Computed values

With PBEsol on HSE06 geometries, we obtain for the vacancy–S complex (V_O–S_O) in monoclinic HfO2 (space group P2_1/c) (charge +1, spin 1/2, on the O site with 3 Hf at a mean 2.08 Å and the O site with 3 Hf at a mean 2.08 Å, about C1 symmetry, nucleus: Hf with 7 O at 2.04 to 2.24 Å, 3.47 Å from the atom with the most spin) (remark: hardly checked against measurements for such a metal; the orbital term is left out, and may be large; the isotropic part lacks core polarization) an isotropic component of the ¹⁷⁷Hf hyperfine tensor of 15.5 MHz and a ¹⁷⁷Hf dipolar HFC A_dip (A∥ = A_iso + 2A_dip) of 0.50 MHz.

Calculations on S on the O site (S_O) in HfZrO4 (space group Pc) (polar orthorhombic phase, Hf and Zr in alternate (001) planes, charge -1, spin 1/2, on the O site with 1 Hf and 2 Zr at a mean 2.11 Å, about C1 symmetry, nucleus: Hf with 7 O at 2.03 to 2.27 Å, 3.42 Å from the atom with the most spin) with r2SCAN on HSE06 geometries (remark: hardly checked against measurements for such a metal; the isotropic part lacks core polarization) yield an isotropic component of the ¹⁷⁷Hf hyperfine tensor of 5.78 MHz and a ¹⁷⁷Hf dipolar HFC A_dip (A∥ = A_iso + 2A_dip) of -0.38 MHz.